First-principles data

r2SCAN+rVV10 gives NiGaInScO$_6$ in R3 a formation energy from the elements of -2.17 eV/atom.

GGA-PBEsol gives Hf$_2$SnBaO$_6$ in Pmm2 a formation energy from the elements of -3.06 eV/atom.

WC predicts that YAl5B2N8 in P3m1 (remark: doubtful: it includes the strain energy of another functional's geometry) has a formation energy from the elements of -1.29 eV/atom.

HSE06 hybrid DFT gives VTa$_2$ in I4/mmm a formation energy from the elements of 0.01 eV/atom.

rVV10 gives IrTeBr in Pmmn a formation energy from the elements of -0.32 eV/atom.

PET-MAD-S 1.6 (machine-learned potential) predicts that Ag$_2$GeSSe$_2$ in Cmc2$_1$ has a formation energy from the elements of -0.26 eV/atom.

PET-OMAD-S (machine-learned potential) predicts that Cd$_2$GeSe$_4$ in Ama2 has a formation energy from the elements of -0.34 eV/atom.

HSE06 hybrid DFT gives SnHf$_3$S$_5$Te$_3$ in P3m1 (remark: doubtful: it includes the strain energy of another functional's geometry) a formation energy from the elements of -1.13 eV/atom.

HSE06+D3(BJ) predicts that C10H12Cl2CuN4O2 in P-1 (remark: doubtful: it includes the strain energy of another functional's geometry) has a formation energy from the elements of -0.21 eV/atom.

GGA-PBEsol gives GaNaCl$_3$Br in P1 a formation energy from the elements of -1.37 eV/atom.

optB88-vdW gives Ti$_4$SiC$_5$ in R3m (remark: doubtful: it includes the strain energy of another functional's geometry) a formation energy from the elements of 0.08 eV/atom.

HSE06 hybrid DFT gives Ga$_4$SnS$_7$ in Pc (remark: doubtful: it includes the strain energy of another functional's geometry) a formation energy from the elements of -0.73 eV/atom.